Simulation summary

Rh3Ir2Pt (space group P4/mmm, no. 123)
functional: r2SCAN
reflectance at a wavelength of 450 nm: 76 %
reflectance at a wavelength of 550 nm: 79 %
reflectance at a wavelength of 633 nm: 79 %
reflectance at a wavelength of 650 nm: 79 %

La2YIr4Ge3 (space group P-4m2, no. 115)
functional: r2SCAN
reflectance at a wavelength of 450 nm: 45 %
reflectance at a wavelength of 550 nm: 47 %
reflectance at a wavelength of 633 nm: 42 %
reflectance at a wavelength of 650 nm: 42 %

Mg2PtGe (space group P21/m, no. 11)
functional: r2SCAN
reflectance at a wavelength of 450 nm: 47 %
reflectance at a wavelength of 550 nm: 43 %
reflectance at a wavelength of 633 nm: 52 %
reflectance at a wavelength of 650 nm: 53 %

SrAu2Zn3 (space group C2/m, no. 12)
functional: r2SCAN
reflectance at a wavelength of 450 nm: 71 %
reflectance at a wavelength of 550 nm: 70 %
reflectance at a wavelength of 633 nm: 72 %
reflectance at a wavelength of 650 nm: 73 %

ZrPt7Ge2 (space group I4/mmm, no. 139)
functional: r2SCAN
reflectance at a wavelength of 450 nm: 57 %
reflectance at a wavelength of 550 nm: 61 %
reflectance at a wavelength of 633 nm: 57 %
reflectance at a wavelength of 650 nm: 56 %

SrCuAgSn2 (space group I-4m2, no. 119)
functional: r2SCAN
reflectance at a wavelength of 450 nm: 54 %
reflectance at a wavelength of 550 nm: 42 %
reflectance at a wavelength of 633 nm: 40 %
reflectance at a wavelength of 650 nm: 39 %

BaCaMgAu2 (space group I-4m2, no. 119)
functional: r2SCAN
reflectance at a wavelength of 450 nm: 68 %
reflectance at a wavelength of 550 nm: 68 %
reflectance at a wavelength of 633 nm: 63 %
reflectance at a wavelength of 650 nm: 63 %

CaRh2 (space group P63/mmc, no. 194)
functional: r2SCAN
reflectance at a wavelength of 450 nm: 59 %
reflectance at a wavelength of 550 nm: 59 %
reflectance at a wavelength of 633 nm: 60 %
reflectance at a wavelength of 650 nm: 61 %